First-principles data

With HSE, we obtain for monoclinic O<sub>2</sub>Sr [C2/c] (+2.25% shear strain between [010] and [001]) a theoretical smallest direct gap of 5.408 eV, an energy relative to the unstrained cell of 0.922 meV/atom and a shear stress of 0.828 GPa.

Calculations on W4IrPt3 [Fmm2] with r²SCAN yield a volume of 15.2 Å³/atom.